First-principles data

Formula  System  Functional  Remark  Bader charge on Ta in the ground state [e]  q_Bader(Ta) with the core hole (hole charge included) [e]
bare θ-TaN(0001), ending in Ta  surface Ta atom (bonded to 3 N, and to O of the adsorbate; level with the adsorbate-free surface's top heavy atom) beside reacted EtOH (split into C2H5O (on Ta) and H (on Ta)), θ = 1.12 nm⁻²  r2SCAN on r2SCAN+rVV10 geometries  the surface is metastable, as it has a lower form; other products may be lower  1.06  0.46